At the DFT (r2SCAN) level, Ir2Ta3Zr3 (#155) shows a ΔE_f of -0.46 eV atom⁻¹.
According to hybrid DFT (HSE06), Fe6BSi2 (#189) (remark: doubtful: it includes the strain energy of another functional's geometry) has a ΔE_f of -0.13 eV atom⁻¹.
According to DFT (PBEsol), Zr2FeSi2 (C2/m) has a ΔE_f of -0.93 eV atom⁻¹.
According to DFT (r2SCAN), CoRh4 (#12) (remark: doubtful: it includes the strain energy of another functional's geometry) has a ΔE_f of 0.04 eV atom⁻¹.
At the hybrid DFT (HSE06) level, HfNb2C3 (P-3m1) (remark: doubtful: it includes the strain energy of another functional's geometry) shows a ΔE_f of -0.83 eV atom⁻¹.
At the DFT (r2SCAN) level, Co6NiTi (#225) (remark: doubtful) shows a ΔE_f of -0.05 eV atom⁻¹.
At the r2SCAN+rVV10 level, NbTi2C (#12) (remark: doubtful: it includes the strain energy of another functional's geometry) shows a ΔE_f of -0.52 eV atom⁻¹.
According to r2SCAN-L, Cu3PtZn (C2/c) (remark: doubtful: it includes the strain energy of another functional's geometry) has a ΔE_f of -0.18 eV atom⁻¹.
At the hybrid DFT (HSE06) level, NiCo8PdCu (#8) (remark: doubtful: it relaxed to a cell whose proportions differ from the given one's by over 8%) shows a ΔE_f of -0.17 eV atom⁻¹.
According to r2SCAN+SOC, Cu2Pd2Ba3 (#12) (remark: doubtful: it includes the strain energy of another functional's geometry) has a ΔE_f of -0.32 eV atom⁻¹.
According to DFT (r2SCAN), Ni3Co3Mn (#176) has a ΔE_f of -0.05 eV atom⁻¹.
At the DFT (r2SCAN) level, SrAgGe3 (I4mm) shows a ΔE_f of -0.28 eV atom⁻¹.